Simulation summary

| compound | symmetry | measured | theory | result |
|---|---|---|---|---|
| BaHgO₂ | P6₃/mmc, #194 | - | HSE06, of the electrons alone, at long wavelengths | refractive index anisotropy (Δn) 0.289; index of refraction (n) 1.809 |
| Ca₃NiN | Pm3̄m, #221 | - | r2SCAN | calculated Eg 0.00 eV |
| rock-salt BaTe | Fm3̄m, #225 | formation enthalpy -266 kJ/mol (NaCl type (B1), 298 K) | r²SCAN+rVV10 | formation energy per atom -2.11 eV/atom |
| AlBO3 | R-3c | - | an independent-particle absorption spectrum (r²SCAN, shifted to HSE06's gap) | polarization anisotropy of the absorption onset 0.67 eV; optical absorption coefficient α at 589 nm 0.00 per μm; optical birefringence at 589 nm 0.023; calculated absorption onset relative to the band gap 0.05 eV |